{"compound": "SnGeSe2", "system": "atomically thin sheet", "method": "HSEsol", "electron affinity [eV]": 3.92}